Calculated properties

crystal, symmetry, case, method, result
NiAl2, Fm-3m, at the lattice parameters of AuAl2, EAM (force field), stiffness matrix element C11 29.86 GPa; stiffness matrix element C12 37.74 GPa; stiffness matrix element C44 -21.27 GPa
HfGeSi2O8, Imm2, "under biaxial strain of +2% in the (001) plane, other dimensions fixed", DFT-PBEsol, harmonic mean of the directional hole effective masses 1.656 m_0; total energy per atom referenced to zero strain 10.60 meV/atom; average in-plane stress (tensile positive) 8.754 GPa
MnFeB8, C2/m, -, DFT-PBE, mass density 4.458 g/cm³; mean NN distance 1.770 Å; unit cell dimension a 7.026 Å; unit-cell parameter b 3.012 Å; cell parameter along the c axis 7.026 Å; angle β between the conventional lattice vectors a and c 98.69 degrees
BiMnS3, C2/m, "biaxial ε_∥ = +1.5%, (010) plane", rev-vdW-DF2, maximum first-shell Bi–neighbour separation r_max 2.791 Å; out-of-plane strain normal to (010) -1.193 %
Sn3Si4Ge7, R3m, "biaxial ε_∥ = -1.6%, (0001) plane", DFT-PBE, out-of-plane strain normal to (0001) 0.645 %
brownmillerite barium indate, -, "+2% uniaxial deformation along [100], cell otherwise fixed", WC, m_e* 0.23 m_0
CdSnO2, P4mm, external pressure of 1 GPa, r²SCAN+rVV10, harmonic mean of the directional hole effective masses 0.697 m_0
MnAs2PO9, C2/c, -, PBE+U, net spin moment 0.00 μ_B/atom